[LAK on r2SCAN geometries] amorphous In-Ga-O with In:Ga = 3:1, In atom (bonded to 5 O; to 6 O without the defect; 3.18 Å from the defect) at interstitial H (charge +1; as a hydroxyl; nearest metals Ga at 2.5 Å, In at 2.7 Å, Ga at 2.9 Å, Ga at 3.2 Å and In at 3.2 Å) (remark: such values missed their lab check, which had only other elements; a learned potential made the glass): ¹¹⁵In quadrupole coupling C_Q (eQV_zz/h) = -196 MHz
[r²SCAN] polar Pca2₁ ZrO2 with cation-site fractions of 12.5% Y and 6.25% Mo, stress-free, one quasi-random Zr26Y4Mo2O64 cell, lowest unconstrained path found for polarization reversal in 32 formula units (remark: not checked against measurements; the path passes a structure below both polar states; its saddle is one of uniform reversal): transition-state energy for polarization switching, relative to the initial polar state = 8.2 meV per formula unit
[r2SCAN+rVV10] vitreous SrTiO3, reaction Sr-O + H2O → Sr-OH + H-O of one molecule with one Sr-O bond, at one 2.65 Å bond picked as typical, with the attacked Sr bonded to 7 O, and the leaving O to 1 Ti and 3 Sr at angles of 101°, 116° and 125° to the bond, with the molecule beside it, before it reacts (remark: a learned potential made the glass; other bonds change too): net charge on the attacked Sr by Bader partitioning = 1.64 e, QTAIM charge of the leaving O atom = -1.34 e, Bader charge q of the O from the incoming molecule = -1.38 e, net Bader charge on the transferring H = 0.63 e
[optB88-vdW//rev-vdW-DF2] reaction (MeCp)* → cyclo[C(CH2)CHCHCHCH]* + H* on Ru(0001) (remark: the same calculation in rev-vdW-DF2 missed its lab check): transition-state energy relative to the adsorbed reactant = 0.29 eV
[LAK on r2SCAN geometries] amorphous In-Ga-Zn oxide (In:Ga:Zn = 1:3:6), O atom (bonded to 1 In and 3 Zn at 1.93 to 2.11 Å), defect-free, quenched sample 1 (remark: such values missed their lab check; a learned potential made the glass): nuclear quadrupole coupling constant C_Q of ¹⁷O = 2.19 MHz
[LAK on r2SCAN geometries] melt-quenched amorphous InGaZnO4 (quench rate 270 K/ps), O vacancy (charge +1; the missing O was bonded to 3 In and 1 Ga; nearest metals In at 1.5 Å, In at 2.1 Å, In at 2.4 Å, Ga at 2.8 Å and In at 3.6 Å) (remark: not checked against measurements; a learned potential made the glass; this form is never the stable one in HSE06): standard deviation of the full EPR spectrum due to In, Ga and H hyperfine splittings = 235.3 mT, residual In, Ga and H hyperfine-induced ESR width without the dominant nucleus (SD of the full spectrum about its centre) = 105.3 mT, normalized participation ratio of the spin density (~170-atom cell) = 0.049
[HSE06-D3(BJ)//r2SCAN+rVV10] fluorinated β-Ga2O3(010), with 11.6 F per nm², reaction Ga(OiPr)2* + F* + iPrOH(g) → Ga(OiPr)3* + HF(g) at a top Ga atom (originally bonded to 3 F and 2 O), 1.37 nm² cell (remark: not checked against measurements; a state may be metastable; the surface is metastable, as it has a lower form): reaction energy for uptake of the ligand = 0.47 eV
[LDA on r2SCAN+rVV10 geometries] slab model of the orthorhombic Pca21 Hf0.5Zr0.5O2 (010) surface (free-standing, 2 cation layers), polar axis c, Hf and Zr in alternate planes, with 2 H2O taken up on each face per 27 Å² cell (remark: the same calculation in r2SCAN+rVV10 missed its lab check; rough, as the bare film leaves this phase): ΔE per adsorbed H2O with respect to the clean film (negative when adsorption is favored) = -1.852 eV
[rev-vdW-DF2] decomposition of chemisorbed or physisorbed CH3CCHCCH3 to surface-bound CH3CCHCCH2 and H on Al/Rh-terminated RhAl(110): carbon-hydrogen distance in the activated complex (bond being broken) = 1.60 angstrom, absolute value of the transition-state imaginary frequency, frozen slab = 791 cm-1, q_ads(TS), net Bader charge = -1.49 e, ZPE(TS) − ZPE(reactant state) = -0.14 eV
[r2SCAN+rVV10] coincidence interface of Cu(111) with O-terminated α-Al2O3(0001), matched at 13:4 surface cells, rotated by 13.9°, Al2O3 strained by -4.2% and -4.2% (remark: the same calculation in r2SCAN missed its lab check; an idealized interface; the partner is strained, as a thick film wouldn't be; the bare oxygen-rich face may have a lower form): work of adhesion (W_adh) = 5.41 J/m², ideal work of separation, with no transfer of interfacial atoms between the faces = 5.98 J/m²
[LDA] polar orthorhombic (Pca21) Hf0.5Zr0.5O2 with Ga on 6.25% of the cation sites and compensating vacancies on 1.56% of the O sites, (001) film at -2% biaxial strain, one quasi-random Hf15Zr15Ga2O63 cell, uniform polarization reversal with the polar and spacer layers swapping roles (remark: the same calculation in r2SCAN+rVV10 missed its lab check; real films switch at far lower fields): intrinsic coercive field from max. dE/dP along the path, forward switching = 8.2 MV/cm, intrinsic coercive field from the maximum slope of the switching path, backward = 5.8 MV/cm
[PBEsol] otherwise H-covered Ge(001)-2×1, with its top layer of Si, band of the scissor of SiH2 bonded to two Ge (one mode per cell) at the reacting site before the step Cl* + H* → HCl(g) (with both atoms from the first of two neighbouring top atoms that aren't dimerised (SiH-Cl and SiH-H); each site atom also has an outer H), 2.6 nm² cell (remark: not checked against measurements): absolute IR intensity A per cell (E-field perpendicular to the surface) = 16 km/mol